Simulation summary

Q: What does GGA-PBEsol give for Pt2Sn2S2Te5Se (Cm)?
A: The lowest zone-center optical phonon frequency (negative if imaginary) is 47.61 1/cm.